Computed values

Compound & Symmetry & Case & Theory & Remark & Result \\
\hline
As$_{3}$Hf$_{2}$S & P4mm & - & MACE-MPA-0 (machine-learned potential) & - & volume 18.6 Å³ per atom \\
Al$_{4}$Pd$_{3}$Ru & Im$\bar{3}$m & - & PET-OMAD-S (machine-learned potential) & - & aggregate shear-wave velocity V$_{S}$ 2.861 km/s; elastic Debye temperature θ$_{D}$ 399.1 K \\
InOSn$_{3}$ & Pm$\bar{3}$m & -1% biaxial strain in the (001) plane & PBEsol & - & volume 22.3 Å³ per atom \\
NiCu3Ag2 & P-3m1 & +2% uniaxial strain along [0001] & PBEsol & without LO-TO splitting & highest-frequency Γ mode without LO–TO splitting 262 cm^-1 \\
Al$_{3}$GaN$_{2}$P$_{2}$ & P3m1 & +3% biaxial strain in the (0001) plane & vdW-DF2 & - & total energy per atom referenced to zero strain 17.48 meV/atom; average in-plane stress (σ$_{xx}$ + σ$_{yy}$)/2 (tensile > 0) 5.423 GPa \\
InLiNbRh & F$\bar{4}$3m & - & PBEsol & without LO-TO splitting & highest-frequency Γ mode without LO–TO splitting 415 cm^-1 \\
AlAuZr & P6$_{3}$/mmc & +1.5% uniaxial strain along [11-20] & r²SCAN & - & lattice parameter a 4.444 angstrom; c lattice constant 6.435 angstrom; calculated density 9.439 g/cc; mean NN distance 2.712 angstrom; smallest first-neighbour distance of gold 2.562 angstrom; longest Au–X distance (X = first-shell neighbor) 2.582 angstrom \\
RbKAuAs & P21/m & - & PBEsol & - & formation energy from the elements -0.47 eV per atom \\
Au$_{3}$KNa$_{2}$P$_{2}$ & R$\bar{3}$m & - & SCAN & - & formation energy from the elements -0.57 eV per atom \\
MgCu2SiS4 & I-42m & +2.25% biaxial strain in the (001) plane & PET-OMat-S (machine-learned potential) & - & total energy per atom referenced to zero strain 5.181 meV/atom; average in-plane stress (σ$_{xx}$ + σ$_{yy}$)/2 (tensile > 0) 1.844 GPa \\
Ge$_{4}$MoNb & C2/m & - & PBEsol & without LO-TO splitting & highest-frequency Γ mode without LO–TO splitting 253 cm^-1 \\
IrB & P4/nmm & - & optB88-vdW & - & density of states N(E) averaged over approximately E$_{F}$ ± 0.2 eV 0.333 states/eV per atom; mean magnitude of the group velocity on the Fermi surface 5.185 10⁵ m/s \\